Simulation summary

Formula & Space group & System & Method & Result \\
\hline
cubic InLuLi2 & #225 & - & PBE & volume 19 Å³ per atom \\
beta-tin(IV) nitride & - & - & PBE+D3(BJ) & formation energy per atom 0.2 eV per atom \\
GaAl3N2As2 & R3m & - & PET-OMAD-S (machine-learned potential) & volume 16 Å³ per atom \\
Hf3ZrSe8 & C2/m & -1% biaxial strain in the (100) plane & r2SCAN+D3(BJ) & calculated minimum direct band gap 0.786 eV \\
BiSb3Se6 & - & two-dimensional (2D) nanosheet & r2SCAN & ionization potential 5.6 eV \\
trigonal Ti2YLaO6 & #164 & - & MACE-MPA-0 (machine-learned potential) & lowest ω_opt(Γ) (< 0 if imaginary) 60.44 1/cm \\
hexagonal Co6WTa & #187 & biaxial ε∥ = +1.5%, (0001) plane & LDA & near-Fermi-level density of states (DOS, window half-width ≈ 0.2 eV) 0.952 states/eV per atom; strain energy 9.097 meV atom⁻¹; average in-plane normal stress (+ tensile, − compressive) 8.564 GPa \\
monoclinic Sn2GeSiO8 & #10 & +4.5% equibiaxial strain in (001), other strain components zero & rigid-ion Morse (force field) & strain energy 68.09 meV atom⁻¹; average in-plane normal stress (+ tensile, − compressive) 21.10 GPa \\
rhombohedral ZnPbS2 & #166 & biaxial ε∥ = -3%, (0001) plane & rev-vdW-DF2 & conduction-band effective mass 0.18 m₀ \\
Ga2AlB3N6 & R3 & at 6 GPa & rev-vdW-DF2 & a-axis length 4.879 Å; length of lattice vector c 17.35 Å; density 3.939 g/cm^3; mean distance to the closest neighbouring atom 1.556 Å; d_min(Ga–first shell) 1.778 Å; largest Ga–ligand distance in the first coordination shell 1.786 Å \\
orthorhombic ZnHg2MgTe4 & #25 & - & PBE & conduction-band effective mass 0.04 m₀ \\
hexagonal Ni3P (trinickel phosphide) & #194 & same cell size and shape as Ni3As & revPBE & near-Fermi-level density of states (DOS, window half-width ≈ 0.2 eV) 0.952 states/eV per atom \\